First-principles data

| formula | space group | system | theory | remark | result |
|---|---|---|---|---|---|
| AlSc | Pm-3m | Cl interstitial, lowest-energy site, Cl coordinated by 2 Al and 4 Sc | DFT-r2SCAN | - | smallest ħω of the three localized Cl modes in a rigid host lattice 36 meV; energy quantum of the second-highest of the three localised chlorine vibrations with the host held fixed 38 meV; energy of the highest of the three local vibrational modes of Cl in a frozen host lattice 38 meV |
| the reaction CCCC* → CCC* + C* on Si-terminated PtSi(011) (axes b < a < c) | - | - | harmonic transition-state theory on RPBE//rev-vdW-DF2 | the surface itself rearranges | log10(kf/s⁻¹) at 200 °C -19.6; log10(kf/s⁻¹) at 300 °C -14.0; log10(kf/s⁻¹) at 400 °C -10.0; log₁₀(k_−1/s⁻¹), reverse step, per site with θ = 1 for each reacting adsorbate, T = 300 °C 6.4 |
| amorphous WO3 with 4.1 OH per nm² (a model of tungsten's native oxide), carrying the product of O-H* + MoO2Cl2 → O-MoO2Cl* + HCl | - | reaction MoO2Cl* + H2 → MoHO2* + HCl, 1.46 nm² periodic slab, gas held at 10 Pa | transition-state theory on rev-vdW-DF2//r2SCAN+rVV10 | not checked against measurements; a lower path may exist; one patch of a glass that a learned potential made; the precursor's own reaction is doubtful | log10 of the site-normalised net rate (s⁻¹) at 150 °C, parallel reactions not considered -13.1; log10 of the site-normalised net rate (s⁻¹) at 250 °C, parallel reactions not considered -10.1; log10 of the site-normalised net rate (s⁻¹) at 350 °C, parallel reactions not considered -8.1; log10 of the site-normalised net rate (s⁻¹) at 450 °C, parallel reactions not considered -6.6 |
| pair of neutral V and Cd atoms in vacuum | - | lowest state identified, negative values mean the cadmium end is negative | scalar-relativistic r2SCAN | - | net electric dipole at a pair distance of 0.25 Å -0.19 D; net electric dipole at a pair distance of 0.3 Å 1.37 D; net electric dipole at a pair distance of 0.35 Å 1.52 D; net electric dipole at a pair distance of 0.4 Å 1.57 D; net electric dipole at a pair distance of 0.45 Å 1.68 D; net electric dipole at a pair distance of 0.5 Å 1.36 D |
| 3C-SiC | F-43m | O on C's site, in its lowest form at each charge | DFT-HSE06 | not checked against measurements | defect level E(+2/+1) − Ev, hydrostatic strain with ΔV/V₀ = -1.5% 1.985 eV; defect level E(+2/+1) − Ev, hydrostatic strain with ΔV/V₀ = +1.5% 1.965 eV; thermodynamic transition level +2/+1 above the valence band edge for -2% biaxial strain on (001), in the most stable defect orientation 1.883 eV; thermodynamic transition level +2/+1 above the valence band edge for +2% biaxial strain on (001), in the most stable defect orientation 1.786 eV; Fermi level above EV at which the stable charge state changes between +2 and +1, for the lowest-energy defect orientation at -1% strain under uniaxial stress along [110] 1.904 eV; Fermi level above EV at which the stable charge state changes between +2 and +1, for the lowest-energy defect orientation at +1% strain under uniaxial stress along [110] 1.924 eV |
| SiClN(CH3)2* decomposition to N(CH3)2* + SiCl* on an Si-terminated MnP-type RhSi(011) slab with axes labelled so that b < a < c | - | - | rev-vdW-DF2 | not checked against measurements | reaction energy for separately adsorbed reactants and products 0.61 eV |
| gas-phase reaction Sn(SiH3)Cl3 → Sn(SiH3)Cl2 + Cl | - | - | PBE0-D3(BJ) | - | enthalpy of bond dissociation at 298 K 356.0 kJ/mol; entropy of reaction at 298 K and 1 bar 148 J/(mol K) |
| SiO2 on Si(001) (model 2) | - | Si dangling bond (backed by three Si, a centre of the Pb family) near the interface, 1.3 Å into the Si from interface 2 | DFT-HSE06 | one site in one model; this method failed its lab check | (0/-1) charge transition level above the Si VBM 0.72 eV; E_CBM(Si) − ε(0/-1) 0.41 eV; 0/-1 trap level above the valence band edge of amorphous SiO2 4.45 eV; (0/-1) charge transition level below the CBM of amorphous SiO2 3.02 eV |
| Mo(110)-(2×1)-O (θ = 1/2, 3-fold hollow sites) | - | C atom (bonded to H, 2 C and Hf; one of 10 alike) of intact adsorbed HfCp2Me2, at a coverage of 0.89/nm² | r2SCAN on r2SCAN+rVV10 geometries | at best metastable, as a reacted form is lower | net Bader charge of the carbon atom in the ground state -0.23 e; CLS_max − CLS_min for C 1s over like atoms (initial state) 0.28 eV |
| interstitial O atom in the vicinity of the a-SiO2/a-InGaZnO4 interface | - | inside the amorphous InGaZnO4 film, 3.0 Å off interface 2, +1 state bonded to 1 indium and 1 oxygen, -2 state bonded to 3 indium | HISS | one site in one model; shallow levels aren't counted; includes a wider rearrangement of the stack; its depth differs with its charge | stable charge state at the a-InGaZnO4 VBM 1 e; stable charge q with the Fermi energy at the amorphous InGaZnO4 conduction-band edge -2 e |
| Ru(0001) surface with a 1/4 ML p(2×2) oxygen adlayer in hcp hollow sites | - | surface Ru atom (bonded to 9 Ru, and to I and Ti of the adsorbate; 1.1 Å below the adsorbate-free surface's top heavy atom; one of 2 alike) beside intact adsorbed TiI4, at a coverage of 0.99/nm² | RPBE ΔSCF on r2SCAN+rVV10 geometries | its lab check passed, but had no case like this; partly dissociated, with a bond stretched by over 18%; at best metastable, as a reacted form is lower; a bond of the surface opens | EB(Ru 3d5/2) (EF = 0, calibrated to one experimental line) 279.76 eV; ΔEB(Ru 3d5/2) relative to the substrate line -0.24 eV |
| the gas-phase dissociative ionization e⁻ + MoO(Me-amd) → Mo(Me-amd)⁺ + O + 2 e⁻ | - | Me-amd: N,N'-dimethylacetamidinato | ωB97M-V//ωB97X-D3(BJ) | not checked against measurements | reaction threshold energy from thermochemistry at 0 K 12.26 eV |
| Cu | Fm-3m | free-standing (110) slab, 0.76 nm thick,, 6 layers of atoms, upper face decorated with ordered fluorine adatoms (5.5 nm⁻²), J ∥ [001], T = 300 K | PBEsol on rescaled r2SCAN geometries | not checked against measurements | ballistic Landauer conductance per width 8.31 G₀/nm; G_ballistic/A 0.852 ×10¹⁵ S/m²; (G_bal/A)/(G_bal/A)_bulk 0.762; conductivity relative to bulk at the same constant relaxation time 0.549; ballistic conductance ratio G/G_clean (same crystallographic direction) 0.804 |
| one carbon atom incorporated on the nickel sublattice of NiSi2 at 0.7 Å below the silicon-terminated (111) face | - | C moves off-site on relaxation | RPBE on rescaled rev-vdW-DF2 geometries | the same calculation in rev-vdW-DF2 missed its lab check on pure metals | formation energy of substitutional C from gaseous CH4, yielding 2 H2(g) and ferromagnetic bulk Ni 5.14 eV |
| m-HfO2 | - | substitutional Si impurity at the Hf site, isotropic average, 1×10²⁰ cm⁻³ neutral defects, Si displaced from the lattice site after relaxation | PBEsol (partly with r2SCAN force constants) + T-matrix and Boltzmann transport | the same calculation in r2SCAN missed its lab check; the host's anharmonic force constants fit less well than usual; rough, as an atom is too loosely held to be harmonic | κ_lat(200 K) 9.42 W/m·K; κ_lat(400 K) 6.16 W/m·K; κ_lat(600 K) 4.67 W/m·K |
| one added water molecule (whole or as two hydroxyls) in amorphous In-Ga-Zn oxide (In:Ga:Zn = 2:1:3) | - | at a site beside a void where it rests at charge 0 as two hydroxyls, with O bonded to Zn at 2.08 Å, In at 2.20 Å, In at 2.30 Å, and O bonded to Zn at 2.00 Å, Zn at 2.01 Å, Zn at 2.31 Å, Fermi level at the conduction band minimum, against water vapour | HSE06 (relaxed in HSE06) | a learned potential made the glass; not checked against measurements, and a related check on crystals missed; without dispersion; one site in one model; includes a lasting rearrangement of the glass | E_f (q = 0) -0.85 eV |
| Si(nPr)Cl3 adsorbed on hydroxylated anatase TiO2(001), with 4.7 terminal OH per nm² | - | molecularly adsorbed at 0.78 per nm² | HSE06-D3//r2SCAN+rVV10 | not checked against measurements; the real surface's reconstruction is left out | adsorption energy (negative if bound) -0.94 eV |
| the reaction SiF* + H* → HF* + Si* on Ni/Si-terminated NiSi(010) (axes b < a < c) | - | - | r2SCAN+rVV10//rev-vdW-DF2 | the same calculation in rev-vdW-DF2 missed its lab check | activation barrier from reactants adsorbed at infinite separation 2.54 eV |
| gas-phase ion-pair formation e⁻ + dmap → (CH3)2NCH2C(O)CH3⁺ + H⁻ + e⁻ | - | parent molecule: 1-dimethylamino-2-propoxyl radical | ωB97M-V//ωB97X-D3(BJ) | not checked against measurements | reaction threshold energy from thermochemistry at 0 K 7.47 eV |
| the reactant complex of the gas-phase ligand exchange Al(CH3)2Cl + AlH(CH3)2 → AlH(CH3)Cl + Al(CH3)3 | - | singlet | ωB97M-V//ωB97X-D3(BJ) | not checked against measurements | 298 K enthalpy referenced to the isolated reactants -133.9 kJ/mol |
| the gas-phase insertion IrCl(CO)3 + SiCl2 → Ir(SiCl3)(CO)3 | - | - | PBE0-D3(BJ)//ωB97X-D3(BJ) | the same calculation in ωB97M-V missed its lab check on transition metals' reaction enthalpies | enthalpy of reaction at 298 K -226.2 kJ/mol |
| In-Ga-Zn oxide (amorphous, 2:1:1 metal atomic ratio) | - | O atom (bonded to 3 In; 2.80 Å from the defect) at an O vacancy (charge +2; the missing O was bonded to 3 In and 1 Zn; nearest metals In at 2.4 Å, Zn at 2.5 Å, In at 2.6 Å, In at 2.6 Å and In at 3.4 Å) | DFT-r2SCAN | not checked against measurements; a learned potential made the glass; without the cell's charged background, about 0.2 eV higher per unit of positive charge; with the core hole its sign may differ | initial-state O 1s binding energy relative to the average for oxygen in the defect-free film -0.15 eV; change in the atom's initial-state O 1s binding energy on introducing the defect 0.39 eV |
| the reaction CH3NH2* → CH2NH2* + H* on Ni(111) | - | - | rev-vdW-DF2 | - | dTS(C-H), breaking bond 1.51 Å; transition-state imaginary-mode wavenumber with immobile slab atoms, sign dropped 1003 1/cm; total net Bader charge of the adsorbed species in the TS geometry -0.01 e; ΔE_ZPE‡ for the forward reaction -0.18 eV |
| amorphous In-Ga oxide (In:Ga = 1:1) | - | O atom (bonded to 1 In and 2 Ga; to 1 In and 3 Ga without the defect; 2.95 Å from the defect) at an O vacancy (charge +2; the missing O was bonded to 1 In and 2 Ga; nearest metals In at 2.1 Å, Ga at 2.2 Å, Ga at 2.3 Å, Ga at 2.7 Å and Ga at 3.2 Å) | HSE06 on r2SCAN geometries | such values missed their lab check; a learned potential made the glass; includes a lasting rearrangement of the glass | ¹⁷O NMR quadrupolar coupling parameter C_Q -3.41 MHz |
| F-adsorbed Si(100) (θ = 3.4 F/nm², clean starting surface: p(2×2), buckled dimers) | - | surface unit cell of 1.18 nm² | rev-vdW-DF2//r2SCAN+rVV10 | r2SCAN+rVV10 missed its lab check on level shifts | E_vac(modified) − E_vac(unmodified), each relative to the potential deep in the slab 0.62 eV |
| In-Ga-Zn oxide (amorphous, 5:1:3 metal atomic ratio) | - | In atom (bonded to 6 O at 2.11 to 2.40 Å) (the lower in coupling of 2 such), defect-free, melt-quenched sample 1 | HSE06 on r2SCAN geometries | such values missed their lab check, which had only other elements; a learned potential made the glass; the sign means little, as η is near 1 | ¹¹⁵In C_Q 51 MHz |
| w-ZnO:Ca with Ca at 16.7% of cation sites | - | zero pressure, one Zn40Ca8O48 SQS, single-domain state | DFT-r2SCAN | not checked against measurements | piezoelectric coefficient e33 1.57 C/m²; piezoelectric coefficient e31 -0.64 C/m²; piezoelectric coefficient e15 -0.45 C/m²; clamped-film piezoelectric coefficient e31,f -1.70 C/m² |
| rutile TiO2/GeO2 (101) superlattice | - | 1 then 1 cation planes per repeat, cell relaxed to zero stress and then held fixed, P21/c symmetry, axes referred to ideal rutile, one domain, 0 K | r2SCAN+rVV10 with PBEsol's Born charges and ε∞ | this method missed its lab check; undoped rutile TiO2 comes out much too soft | lowest principal static k-value 32.7; second-largest principal static dielectric constant 139; static relative permittivity εr (maximum principal value) 153 |
| the gas-phase dissociative electron attachment e⁻ + Rh(allyl)3 → Rh(allyl)2⁻ + allyl | - | - | ωB97M-V//ωB97X-D3(BJ) | not checked against measurements | reaction threshold energy from thermochemistry at 0 K 0.57 eV |
| Au3Y | Pmmn | r2SCAN-optimized geometry with lattice parameters a < c < b | PBEsol + Boltzmann transport with a constant relaxation time | the same calculation in r2SCAN missed its lab check on Hall coefficients for a constant mean free path; the mean Hall coefficient's sign depends on the scattering that is assumed | weak-field ordinary Hall coefficient at 295 K with the magnetic field along the a axis -3.33 ×10⁻¹⁰ m³/C; weak-field ordinary Hall coefficient at 295 K with the magnetic field along the b axis -2.92 ×10⁻¹⁰ m³/C; 295 K low-field ordinary Hall coefficient (B along c, electrons negative, holes positive) 0.709 ×10⁻¹⁰ m³/C; direction-averaged ordinary low-field Hall coefficient RH at 295 K (negative for electrons) -1.85 ×10⁻¹⁰ m³/C |
| the gas-phase oxidative addition CuCl + SiH2Cl2 → CuH(SiHCl2)Cl | - | - | ωB97X-D3(BJ) | - | transition-state entropy at 298 K and 1 bar (relative to the separated reactants, triplet path) -136.3 J/(mol K); zero-point contribution to the transition-state enthalpy (relative to the separated reactants, triplet path) -1.8 kJ/mol |
| rock-salt MgO | - | substitutional Ti impurity at the Mg site, most stable geometry for each charge state | DFT-HSE06 | the supercell may bias an open shell's anisotropy; not checked against measurements | lower bound over defect orientations of the formation energy change per unit tensile biaxial strain in the (001) plane, charge +1, Fermi level at VBM -49 meV/%; upper bound over defect orientations of the formation energy change per unit tensile biaxial strain in the (001) plane, charge +1, Fermi level at VBM -19 meV/%; strain sensitivity of the defect formation energy under [110] uniaxial tensile stress, signed minimum over orientations (q = +1, Fermi level at VBM) -23 meV/%; upper limit over orientations of the formation energy vs. tensile strain slope, uniaxial stress along [110], charge +1, Fermi energy at the valence band edge -9 meV/% |